First-principles data

crystal & symmetry & case & method & remark & result \\
\hline
ScTiNi$_{4}$Ga$_{2}$ & Amm2 & - & r²SCAN & - & D(E) averaged from about 0.4 eV below to about 0.4 eV above E$_{F}$ 0.649 states/eV per atom \\
Sr$_{2}$Au$_{4}$AgSn$_{3}$ & P$\bar{4}$m2 & neutral Au antisite on the Sn site (Au$_{\mathrm{Sn}}$) (4-fold site), 30-atom cell & GAM & - & D(E) averaged from about 0.4 eV below to about 0.4 eV above E$_{F}$ 0.402 states/eV per atom \\
Au$_{2}$Ag$_{3}$ & C2/m & - & optB88-vdW & - & D(E) averaged from about 0.4 eV below to about 0.4 eV above E$_{F}$ 0.249 states/eV per atom \\
YHfCo$_{4}$ & F$\bar{4}$3m & neutral Co monovacancy (V$_{\mathrm{Co}}$), 24-atom cell & MS-PBEl & - & D(E) averaged from about 0.4 eV below to about 0.4 eV above E$_{F}$ 0.764 states/eV per atom; spin polarisation near the Fermi level -22.11 %; cell spin magnetic moment 12.85 Bohr magnetons; max. atomic spin moment m$_{s}$ 1.196 Bohr magnetons \\
WSiGe & Cmmm & - & optB88-vdW & - & D(E) averaged from about 0.4 eV below to about 0.4 eV above E$_{F}$ 0.197 states/eV per atom \\
Zr$_{2}$Co$_{12}$P$_{7}$ & P$\bar{6}$ & B substitutional on P (B$_{\mathrm{P}}$) (site 1 of 3), 1 in 14 & HSE & doubtful: the cell isn't fully relaxed & D(E) averaged from about 0.4 eV below to about 0.4 eV above E$_{F}$ 0.161 states/eV per atom; spin polarisation near the Fermi level 42.89 %; cell spin magnetic moment 24.09 Bohr magnetons; max. atomic spin moment m$_{s}$ 1.760 Bohr magnetons \\
CaLaInSn & F$\bar{4}$3m & - & AM05 & - & D(E) averaged from about 0.4 eV below to about 0.4 eV above E$_{F}$ 0.699 states/eV per atom \\
Ag$_{5}$Al$_{6}$ & C2/m & Cd substitutional on Al (Cd$_{\mathrm{Al}}$) (next to 2 Ag and 10 Al), 1 in 18 & r2SCAN+SOC & - & D(E) averaged from about 0.4 eV below to about 0.4 eV above E$_{F}$ 0.289 states/eV per atom \\
Pt$_{3}$Se$_{4}$ & I4$_{1}$/amd & - & HISS & - & D(E) averaged from about 0.4 eV below to about 0.4 eV above E$_{F}$ 0.141 states/eV per atom \\
Sr$_{2}$CaCu$_{2}$ & P4/mbm & - & HSE & - & D(E) averaged from about 0.4 eV below to about 0.4 eV above E$_{F}$ 0.533 states/eV per atom \\
Ta$_{4}$Te$_{5}$S$_{3}$ & Pm & - & OFR2 & - & D(E) averaged from about 0.4 eV below to about 0.4 eV above E$_{F}$ 0.570 states/eV per atom \\
HfTa$_{2}$Cr$_{8}$Al & P3m1 & Nb substitutional on Ta (Nb$_{\mathrm{Ta}}$) (next to 12 Cr, 3 Hf and 1 Ta), 1 in 6 & HSE12 & - & D(E) averaged from about 0.4 eV below to about 0.4 eV above E$_{F}$ 0.399 states/eV per atom \\
Co5IrCu2Al6 & Pm & - & GGA-PBEsol & - & D(E) averaged from about 0.4 eV below to about 0.4 eV above E$_{F}$ 0.695 states/eV per atom; spin polarisation near the Fermi level -35.41 %; max. atomic spin moment m$_{s}$ 1.714 Bohr magnetons; energy relative to the composition-weighted average of Co$_{3}$CuAl$_{3}$ and Ir$_{3}$CuAl$_{3}$ in their R3m forms -6.210 meV/atom \\
NbRu2Al & Fm-3m & Zr substituting for Nb, 1 in 8 & GGA-PBEsol & - & D(E) averaged from about 0.4 eV below to about 0.4 eV above E$_{F}$ 0.279 states/eV per atom \\
BaIrNiSi$_{2}$ & I$\bar{4}$m2 & - & HSE & - & D(E) averaged from about 0.4 eV below to about 0.4 eV above E$_{F}$ 0.390 states/eV per atom \\
pentatitanium trisilicide & P6$_{3}$/mcm & Ag substitutional on Ti (Ag$_{\mathrm{Ti}}$) (8-fold site), 1 in 30 & HSE & - & D(E) averaged from about 0.4 eV below to about 0.4 eV above E$_{F}$ 0.442 states/eV per atom \\